Calculated properties

oxygen vacancy near the a-La2O3/a-SiO2 interface (4-coordinated site (all La) in amorphous La2O3, 4.1 Å away from interface 1) was studied in HSE06 (remark: one site in one model), where its net spin moment (charge state +1) equals 1 μB, its shortest distance across the vacancy, La-La (charge state +1) equals 4.00 Å and its largest Hirshfeld spin of one atom, on La (charge state +1) equals 0.26 μB.
O_i near the Al2O3/Al0.25Ga0.75N(0001) interface (3.8 Å into amorphous Al2O3 from interface 1 (Ga face, (0001), of Al0.25Ga0.75N against Al2O3), bonded to 2 Al + 1 O at charge 0 and to 3 Al at charge -2) was studied in HSE06 (remark: one site in one model), where its net spin moment (charge state -2) equals 0.00 μB, its length of the O atom's shortest bond, to Al (charge state -2) equals 1.793 Å and its intrinsic atomic orbital (IAO) charge of the O atom (charge state -2) equals -0.94 e.